Computed values

compound  space group  case  functional  total energy minus that of the C2 configuration in which 46% of pairs are unlike [meV atom⁻¹]
Ag2B2S3Se  P1  P1 atomic arrangement with 42% mixed pairs  PBEsol  2.045